{"compound": "grain boundary diffusion of F along the Σ5 (310)[001] symmetric tilt grain boundary in fcc Rh", "method": "DFT (PBEsol)", "remark": "the same calculation in r2SCAN missed its lab check", "energy barrier for migration along [001] of the pair formed by F on a Rh site and a Rh vacancy [eV]": 1.09, "energy barrier for migration along [1-30] of the pair formed by F on a Rh site and a Rh vacancy [eV]": 1.26, "energy barrier for interstitial fluorine migration parallel to [001] [eV]": 1.61, "energy barrier for interstitial fluorine migration parallel to [1-30] [eV]": 1.05}
{"compound": "an extra Y atom in hydrogenated amorphous silicon, with 10% H", "system": "charge +1, mean over cells", "method": "DD-PBE0 on r²SCAN geometries", "remark": "not checked against measurements; a learned potential made the glass; an electronic state is unsure; a saddle is unconfirmed; the glass settles at the lowest site, which raises the barrier", "barrier for 10 Å migration out of its deepest site [eV]": 2.07}
{"compound": "tetragonal polymorph of ZrO2 (P42/nmc) with 6.25% of its cation sites taken by Ca and 12.5% by Nb", "system": "σ = 0, single SQS configuration, Zr26Nb4Ca2O64", "method": "r²SCAN+rVV10", "remark": "the cell is held, and may deform if free", "average dynamical charge of Nb, Born (transverse) [e]": 6.31, "average dynamical charge of Zr, Born (transverse) [e]": 5.47, "average dynamical charge of Ca, Born (transverse) [e]": 2.55, "average dynamical charge of O, Born (transverse) [e]": -2.70}
{"compound": "monoclinic hafnium dioxide", "space_group": "P21/c", "system": "pair made of copper at an interstitial site and barium on the hafnium site, charge 0, spin 1/2, about C1 symmetry, nucleus: Cu with 4 O at 1.90 to 1.93 Å and 2 Hf at 2.55 to 2.56 Å, part of the defect and with the most spin", "method": "hybrid DFT (HSE06)", "site spin magnetisation (Voronoi-cell integration) [electrons]": 0.631, "Ns↑ − Ns↓ in the atom's PAW sphere [electrons]": -0.001, "local p-channel spin population (PAW-sphere projection) [electrons]": -0.006, "atomic d spin population ρd (PAW sphere) [electrons]": 0.653}
{"compound": "a single Al adatom on Al(111) under 3% of biaxial tension", "method": "RPBE", "remark": "the same calculation in r2SCAN+rVV10 missed its lab check on metal adatoms", "Eb of the adatom relative to the free atom (negative = bound) [eV]": -2.664}
{"compound": "InAlP2", "space_group": "P-4m2", "system": "Pd on Al's site, with the pure elements as reservoirs", "method": "rev-vdW-DF2 with HSE06 band edges", "remark": "not checked against measurements", "defect formation energy at mid-gap [eV]": 2.08, "thermodynamically stable charge state at EF = E_VBM + Eg/2 [e]": -1}
{"compound": "Si(100)-(2×1), with one H on each dimer atom", "system": "band of the Hf-N stretch of N bonded to two C and Hf (mixed with the rock of CH3 bonded to C; skeletal bend at N bonded to two C and Hf; one mode per cell) at the reacting site after the step Si-H* + Hf(NEt2)4 → Si-Hf(NEt2)3* + HNEt2, 1.2 nm² cell", "method": "rev-vdW-DF2", "remark": "the product may have lower forms", "band position (harmonic approximation) [cm-1]": 448}
{"compound": "AB-type Pt-on-Pt(111) thermal ALD (A = Pt(acac)2, B = SiH(CH3)3)", "system": "doses: 10 Pa for 2 s then 100 Pa for 10 s, with 5 s purges, acac: acetylacetonate", "method": "a mean-field microkinetic model on RPBE//rev-vdW-DF2 (worse than guessing on published processes)", "remark": "this model missed its lab check; the model has no sink for the precursor's carbon, so any that stays limits growth; saturation is unsure, as dense layers rebuild the surface; no growth of Pt, with solid C favoured; that may be false, as this functional puts deposition too far uphill", "net growth per cycle (GPC) of Pt at 100 °C [atoms/nm²]": 0.00, "net growth per cycle (GPC) of Pt at 200 °C [atoms/nm²]": 0.00, "net growth per cycle (GPC) of Pt at 300 °C [atoms/nm²]": 0.00, "net growth per cycle (GPC) of Pt at 400 °C [atoms/nm²]": 0.00}
{"compound": "hydroxylated bixbyite In2O3(111), with 3.4 bridging OH per nm²", "system": "N atom (in C6H18N3Sn; bonded to 2 C and Sn, and to In of the surface; one of 2 alike) of the adsorbed product of the step O-H* + Sn(NMe2)4 → O-Sn(NMe2)3* + HNMe2, coverage 0.56 per nm²", "method": "r²SCAN ΔSCF on r²SCAN+rVV10 geometries", "remark": "its lab check passed, but had no case like this; the product may have lower forms", "N 1s core ionization energy (relative to the vacuum level of the surface with no adsorbate, calibrated using one experimental peak) [eV]": 403.12}
{"compound": "diamond (carbon)", "system": "pair made of a substitutional sulfur atom and a substitutional magnesium atom, charge -2, atom: S with 4 C at 1.75 to 1.94 Å and 1 Mg at 2.18 Å, part of the defect", "method": "r²SCAN ΔSCF", "remark": "such values missed their lab check, which had only other elements; one k-point can split like atoms by about 0.3 eV", "S 2p XPS chemical shift vs. S on the C site (q = +2) [eV]": -7.36, "initial-state contribution to the S 2p core-level shift relative to substitutional S on the C site in charge state +2 [eV]": -7.33, "final-state contribution to the S 2p core-level shift relative to S on the C site in charge state +2 [eV]": -0.03}
{"compound": "amorphous multicomponent oxide with In, Ga and Zn cations in a mole ratio of 1:3:6", "system": "O atom (bonded to 2 Ga and 1 Zn; 3.44 Å from the defect) at interstitial H (charge -1; as H on metal; nearest metals Zn at 1.7 Å, Zn at 1.7 Å, Ga at 2.9 Å, Zn at 3.1 Å and Ga at 3.4 Å)", "method": "LAK on r²SCAN geometries", "remark": "such values missed their lab check; a learned potential made the glass; usually not the lowest form at this charge", "C_Q (e²qQ/h) of ¹⁷O [MHz]": 4.99}
{"compound": "aqueous-phase peracetic acid oxidation of the Ge-Si bond in a Ge(OH)F2-SiH3 cluster representing SiGe", "system": "3 extra explicit H2O, [etchant] = 1 M, multistep oxidation pathway", "method": "PBE0-D3(BJ)/SMD//B3LYP-D4", "remark": "this method missed its lab check; B3LYP-D4 and ωB97M-V disagree, so the saddle may be misplaced; ωB97M-V's barriers for Ge and SiGe are far above those from measured etch rates", "Gibbs energy of activation at 25 °C taken as the largest increase from the reactants or any preceding minimum on or off the reaction path [kJ mol⁻¹]": 38.4, "decadic logarithm of the Eyring–Polanyi rate per bond in s⁻¹ at 25 °C with etchant at 1 mol dm⁻³": 6.1}